DFT results

Calculations on Cd8TeSe4S3 (space group Cm, monoclinic) with HSE12 (remark: doubtful: it includes the strain energy of another functional's geometry) yield an enthalpy of mixing ΔH_mix from the Pmc21 end members Cd2SeS and Cd2TeSe of 11.65 meV/atom.